Computed values

[rev-vdW-DF2] clean (111) surface of rhodium, band of the antisymmetric N-H stretch of NH2 bonded to two Rh (2 modes per cell) at the reacting site after the step N2H4 → NH2* + NH2* (N2H4 dissociates at its N-N bond), 1.0 nm² cell (remark: the product may have lower forms): average length of the stretching bonds = 1.027 Å
[harmonic transition-state theory on RPBE//rev-vdW-DF2] SiH3CH3* → SiH2CH3* + H* reaction on PF3-precovered (3.1 PF3/nm²) RuSi(110) of CsCl type with Ru/Si termination, 0.97 nm² cell (remark: it may split as it lands): log10(k_f/s⁻¹) at 200 °C = 10.5, log10(k_f/s⁻¹) at 300 °C = 11.0, log10(k_f/s⁻¹) at 400 °C = 11.3